Simulation summary

NaCu2F6 [C2/m]
functional: r²SCAN
theoretical E_g (Na fully extracted): 1.64 eV